{"compound": "ZrNi4Cu", "space_group": "F-43m", "system": "Pt_Ni, 1/16 substitution", "method": "HSE06", "density of states within about 0.4 eV of the Fermi level [states/eV per atom]": 0.397}
{"compound": "Zr8Ni3Au", "space_group": "C222", "method": "r²SCAN", "lattice constant a [Å]": 5.255, "lattice constant b [Å]": 9.376, "lattice constant c [Å]": 9.275}
{"compound": "CaAg3In", "space_group": "I4mm", "system": "(100) surface, 4.1 Å film", "method": "HISS+SOC", "work function [eV]": 3.51}
{"compound": "La3RhAl3Sn2", "space_group": "P31m", "system": "Ge substituting for Sn, 1 in 6", "method": "r²SCAN", "lattice constant a [Å]": 7.495, "lattice constant c [Å]": 4.516, "mean distance from the doped site to its 9 nearest neighbours [Å]": 3.120, "change in volume per atom [%]": -1.490}
{"compound": "KBiSSe", "space_group": "R3m", "method": "HSE06", "electron effective mass [electron masses]": 0.23}
{"compound": "ordered Zr0.6Ti0.4N(010)", "space_group": "Immm", "system": "8.9-Å-thick slab", "method": "HSE06", "remark": "doubtful: it includes the strain energy of another functional's geometry", "surface energy [J/m²]": 1.46}
{"compound": "MgSc2TaN4", "space_group": "P2/m", "method": "HSE06", "density of states within about 0.4 eV of the Fermi level [states/eV per atom]": 0.130}
{"compound": "AgCuIn4", "space_group": "Fmmm", "method": "vdW-DF", "density of states within about 0.4 eV of the Fermi level [states/eV per atom]": 0.361}
{"compound": "Ba2MgF6", "space_group": "P-3m1", "system": "(10-10) surface, 19.9 Å film", "method": "HSE06", "surface energy [J/m²]": 0.60}
{"compound": "KNa2VO4", "space_group": "I-42m", "system": "Hg_Na, 1/8 substitution", "method": "SOGGA", "remark": "doubtful: it includes the strain energy of another functional's geometry", "substitution energy [eV]": 3.51}
{"compound": "ordered In0.4Al0.6P0.6Sb0.4", "space_group": "R3m", "method": "r²SCAN", "remark": "doubtful: the gap is so narrow that the bands may be crossed or inverted", "theoretical band gap [eV]": 0.05}
{"compound": "V2WCr3", "space_group": "Cmmm", "method": "rMS-RPBEl", "remark": "doubtful: it includes the strain energy of another functional's geometry", "formation energy [eV per atom]": -0.02}
{"compound": "LiTiIrSn", "space_group": "F-43m", "method": "mBJ", "median energy of the optical transitions [eV]": 3.157}
{"compound": "Nb2TiMoC4", "space_group": "I-4m2", "method": "r²SCAN", "lattice constant a [Å]": 4.414, "lattice constant c [Å]": 8.814, "density [g/cm³]": 7.304, "mean distance to the nearest neighbour [Å]": 2.189, "shortest distance between two atoms [Å]": 2.169}
{"compound": "AgCuTl2Cl6", "space_group": "I4/mmm", "method": "PBEsol", "elastic constant C33 [GPa]": 38.40, "elastic constant C44 [GPa]": 7.14, "Poisson's ratio (Hill average)": 0.358, "longitudinal speed of sound in a polycrystal [km/s]": 2.874, "transverse speed of sound in a polycrystal [km/s]": 1.352, "elastic Debye temperature [K]": 158.5}
{"compound": "Fr3As", "space_group": "P6_3/mmc", "system": "As_i⁰, As-rich limit, 24-atom supercell", "method": "PBEsol", "formation energy [eV]": 1.22}
{"compound": "TiPd2In", "space_group": "P63/mmc", "system": "(11-20) surface, 8.7 Å film", "method": "HSE06", "work function [eV]": 4.14}
{"compound": "ScHfN2", "space_group": "R-3m", "method": "PET-OMat-S (machine-learned potential)", "shear modulus (Hill average) [GPa]": 159.4, "Young's modulus (Hill average) [GPa]": 386.1, "elastic constant C11 [GPa]": 436.5, "elastic constant C12 [GPa]": 113.9, "elastic constant C13 [GPa]": 121.6, "elastic constant C33 [GPa]": 415.6}
{"compound": "Mg4CuO5", "space_group": "I4/mmm", "method": "SCAN+rVV10", "density of states within about 0.4 eV of the Fermi level [states/eV per atom]": 0.101, "spin polarisation near the Fermi level [%]": -91.74, "largest spin moment on one atom [μB]": 0.638}
{"compound": "La2AsTe(110)", "space_group": "P4/mmm", "system": "9.4-Å-thick slab", "method": "AM05", "remark": "doubtful", "work function [eV]": 2.77}
{"compound": "HfGeO4", "space_group": "P-42_1m", "system": "Si_Ge, 1/4 substitution", "method": "r2SCAN+D3(BJ)-ATM", "substitution energy [eV]": -2.67}
{"compound": "ordered Mg0.4Hg0.6Te0.5S0.3Se0.2", "space_group": "C2", "method": "HSE06", "density [g/cm³]": 6.054, "mean distance to the nearest neighbour [Å]": 2.622, "lattice constant a [Å]": 6.249, "lattice constant b [Å]": 30.80, "lattice constant c [Å]": 6.249, "β of the conventional cell [°]": 90.15}
{"compound": "Ag2SnSe3(010)", "space_group": "Cmc2_1", "system": "11.0-Å-thick slab", "method": "r2SCAN+D3(BJ)-ATM", "electron affinity [eV]": 4.78}
{"compound": "La2Sn2O7", "space_group": "Fd-3m", "system": "Ti substituting for La, 1 in 8", "method": "PBEsol", "remark": "doubtful: the moment doesn't fit the electron count, so bands are partly filled on this k-mesh", "theoretical widest gap near the Fermi level [eV]": 2.827, "theoretical gap between filled and empty levels [eV]": 0.000, "experiment": "undoped La2Sn2O7 (pyrochlore, Fd-3m): band gap = 4.5 eV"}